{"compound": "monoclinic MnNa2NiO4", "space_group": "P2/m, monoclinic", "system": "Mn_Ni (q = 0), 32-atom host supercell", "method": "TM", "calculated largest energy gap near the Fermi level [eV]": 0.288, "calculated energy separation between the highest filled and lowest empty states [eV]": 0.000}
{"compound": "orthorhombic GeHf2O8Si", "space_group": "Cmm2, orthorhombic", "system": "In_Si, substitution level 1/4", "method": "DFT (PBEsol)", "energy of substitution [eV]": 4.76}
{"compound": "Sc6TeSe", "space_group": "Amm2", "method": "DFT (PBEsol)", "bulk elastic modulus [GPa]": 73}
{"compound": "triclinic NiSc5", "space_group": "P-1, triclinic", "method": "DFT (PBEsol)", "density of states within about 0.4 eV of the Fermi energy [states/eV per atom]": 1.337}
{"compound": "MnAl5", "space_group": "P21/m", "system": "neutral Al interstitial, 36-atom cell", "method": "DFT-LDA", "density of states within about 0.4 eV of the Fermi energy [states/eV per atom]": 0.489}
{"compound": "trigonal Co3Fe2Pd3", "space_group": "P3m1, trigonal", "system": "(11-20) face, thickness t = 5.3 Å", "method": "DFT (PBEsol)", "density of states within about 0.2 eV of the Fermi energy [states/eV per atom]": 1.032, "spin polarisation of the electronic states near the Fermi level [%]": -69.47, "highest spin moment of any atom [μ_B]": 2.962}
{"compound": "hexagonal Ni12P7U2", "space_group": "P-6, hexagonal", "system": "La_U (18-fold site), substitution level 1/4", "method": "HSE06 hybrid DFT", "density of states within about 0.4 eV of the Fermi energy [states/eV per atom]": 0.378, "spin polarisation of the electronic states near the Fermi level [%]": -3.36, "total spin magnetic moment of the cell [μ_B]": 8.684, "highest spin moment of any atom [μ_B]": 2.090}
{"compound": "tetragonal HgP2", "space_group": "P43212, tetragonal", "system": "(001) face, thickness t = 19.6 Å", "method": "TM", "E_vac − E_CBM [eV]": 3.47}
{"compound": "orthorhombic Pd2S2Y7", "space_group": "Imm2, orthorhombic", "system": "(010) face, thickness t = 22.3 Å", "method": "DFT (PBEsol)", "density of states within about 0.2 eV of the Fermi energy [states/eV per atom]": 1.034}
{"compound": "perovskite CoF3Na", "system": "(001) face, thickness t = 10.7 Å", "method": "DFT (PBEsol)", "remark": "not the ground state", "highest spin moment of any atom [μ_B]": 2.625}
{"compound": "trigonal Ba5O14V5", "space_group": "P-3m1, trigonal", "system": "Bi_V (site 2 of 3), substitution level 1/5", "method": "r2SCAN meta-GGA", "remark": "doubtful", "spin polarisation of the electronic states near the Fermi level [%]": 87.92, "total spin magnetic moment of the cell [μ_B]": 1}
{"compound": "triclinic STe", "space_group": "P1, triclinic", "system": "N_S (site 3 of 3), substitution level 1/12", "method": "DFT (PBEsol)", "calculated largest energy gap near the Fermi level [eV]": 0.275, "calculated energy separation between the highest filled and lowest empty states [eV]": 0.000}
{"compound": "monoclinic As2Ga5P2Sb", "space_group": "C2, monoclinic", "system": "(100) face, thickness t = 13.4 Å", "method": "HISS", "calculated band gap [eV]": 1.67}
{"compound": "monoclinic CdPSb", "space_group": "C2, monoclinic", "system": "(100) face, thickness t = 6.6 Å", "method": "HSE06 hybrid DFT", "E_vac − E_CBM [eV]": 4.23}
{"compound": "tetragonal Au2Gd2Sn", "space_group": "P4/mbm, tetragonal", "system": "(100) face, thickness t = 3.9 Å", "method": "LDA+U", "calculated band gap [eV]": 0.00}
{"compound": "La2AgBi", "space_group": "P4/mmm", "system": "Cu substituting for Ag, 1 in 8", "method": "r2SCAN meta-GGA", "a-axis lattice constant [Å]": 5.362, "cell length c [Å]": 4.185, "average nearest-neighbor distance at the 14-coordinate dopant site [Å]": 3.603, "relative change in volume per atom [%]": -0.520}